We ran harmonic transition-state theory on rev-vdW-DF2 on the elementary step cyclo[C(CH2CH3)CH2CH2CH2CH2]* → cyclo[C(CH2CH3)CH2CH2CH2CH]* + H* on the Ir(111) surface (remark: this method missed its lab check on barriers) and found that its log10(k_f/s⁻¹) at 200 °C is 10.3, its log10(k_f/s⁻¹) at 300 °C is 10.7, its log10(k_f/s⁻¹) at 400 °C is 11.0 and its log10 of the backward rate constant in site⁻¹ s⁻¹ at 300 °C and unit coverages is 5.7.

When the reaction RuCp2* → Ru(Cp)* + (Cp)* on Ru(10-15) is calculated with harmonic transition-state theory on r²SCAN+rVV10//rev-vdW-DF2 (remark: the same calculation in rev-vdW-DF2 missed its lab check on barriers; DFT didn't follow the whole path), the log10(k_f/s⁻¹) at 200 °C is 12.2, the log10(k_f/s⁻¹) at 300 °C is 12.2, the log10(k_f/s⁻¹) at 400 °C is 12.1, the log10 of the backward rate constant in site⁻¹ s⁻¹ at 300 °C and unit coverages is -3.4 and the log10 of the reactive sticking coefficient at 300 °C is 0.0.

We ran harmonic transition-state theory on RPBE//rev-vdW-DF2 on the dissociation of adsorbed AlH(CH3)F into adsorbed AlHF and CH3 on the Al-terminated RuAl(100) surface and found that its log10(k_f/s⁻¹) at 200 °C is -1.6, its log10(k_f/s⁻¹) at 300 °C is 0.9, its log10(k_f/s⁻¹) at 400 °C is 2.7, its log10 of the backward rate constant in site⁻¹ s⁻¹ at 300 °C and unit coverages is 5.4 and its log10 of the reactive sticking coefficient at 300 °C is -2.4.

We ran harmonic transition-state theory on r²SCAN+rVV10//rev-vdW-DF2 on the reaction Mo(C6H6)2* → Mo(cyclo[CCHCHCHCHCH])(C6H6)* + H* on Mo(110) precovered with 9.1 NH per nm² (1.75 nm² surface supercell) (remark: the same calculation in rev-vdW-DF2 missed its lab check on clean surfaces' barriers; the layer rearranges into a higher form than its reference, and a lower one may exist; the barrier may be too high, as the path starts above the reactants' lowest state; may be too fast, as any rise to the separated fragments isn't counted) and found that its log10(k_f/s⁻¹) at 200 °C is 3.3, its log10(k_f/s⁻¹) at 300 °C is 5.0 and its log10(k_f/s⁻¹) at 400 °C is 6.2.

When the reaction Ti(N(CH3)2)4* → Ti(CH3NCH2)(N(CH3)2)3* + H* on Si-terminated C54-TiSi2(111) precovered with 17.6 Ti per nm² (1.82 nm² cell) is calculated with harmonic transition-state theory on optB88-vdW//rev-vdW-DF2 (remark: the same calculation in rev-vdW-DF2 missed its lab check on clean surfaces' barriers; the program warned about an electronic state; the barrier may be too high, as the path starts above the reactants' lowest state; may be too fast, as any rise to the separated fragments isn't counted), the log10(k_f/s⁻¹) at 200 °C is 7.7, the log10(k_f/s⁻¹) at 300 °C is 8.4 and the log10(k_f/s⁻¹) at 400 °C is 9.0.

We ran harmonic transition-state theory on rev-vdW-DF2 on SiH2Cl2* → SiHCl2* + H* on Co/Si-terminated CoSi(100) (remark: this method missed its lab check on barriers; it probably has a faster way to split) and found that its log10(k_f/s⁻¹) at 200 °C is 10.6, its log10(k_f/s⁻¹) at 300 °C is 11.1, its log10(k_f/s⁻¹) at 400 °C is 11.4, its log10 of the backward rate constant in site⁻¹ s⁻¹ at 300 °C and unit coverages is 10.2 and its log10 of the reactive sticking coefficient at 300 °C is 0.0.

We ran harmonic transition-state theory on r²SCAN+rVV10//rev-vdW-DF2 on scission of surface-bound CH2NH into surface-bound CH2 and NH on the Al/Ir termination of IrAl(110) (remark: the same calculation in rev-vdW-DF2 missed its lab check on barriers) and found that its log10(k_f/s⁻¹) at 200 °C is 3.8, its log10(k_f/s⁻¹) at 300 °C is 5.5, its log10(k_f/s⁻¹) at 400 °C is 6.7, its log10 of the backward rate constant in site⁻¹ s⁻¹ at 300 °C and unit coverages is 4.7 and its log10 of the reactive sticking coefficient at 300 °C is 0.0.

When the Co(CO)3(NO)* + O* → Co(CO)2(NO)* + CO2* step on the (0001) surface of Co is calculated with harmonic transition-state theory on RPBE//rev-vdW-DF2 (remark: a ligand is bound by another atom than usual; only an estimate, as no saddle converged), the 200 °C forward rate constant per site at unit coverages, log10(k/s⁻¹) is -0.2, the 300 °C forward rate constant per site at unit coverages, log10(k/s⁻¹) is 2.3 and the 400 °C forward rate constant per site at unit coverages, log10(k/s⁻¹) is 4.1.